Calculated properties

wurtzite zinc(II) oxide, substitutional rhodium on the zinc site (RhZn), charge 0, spin 3/2, about C3v symmetry, nucleus: Zn with 4 O at 1.96 to 1.98 Å, 3.27 Å from the atom with the most spin, mean of 6 alike by DD-PBE0 on HSE06 geometries => quadrupole coupling eQVzz/h of ⁶⁷Zn -2.84 MHz, net spin on the atom (in its Voronoi cell) 0.005 electrons